DFT results

1. Ti-Ga compound TiGa2 in Cmmm, #65, +1.2% uniaxial strain along [010]: DFT-r2SCAN lattice constant a 3.846 Å, lattice constant b 12.29 Å, lattice constant c 3.944 Å, density 6.677 g/cm³, mean distance to the nearest neighbour 2.663 Å, shortest distance from Ti to its first shell of neighbours 2.677 Å
2. KAgC2 (potassium silver carbide) in P4_2/mmc, #131: DFT-PBEsol bulk modulus 29 GPa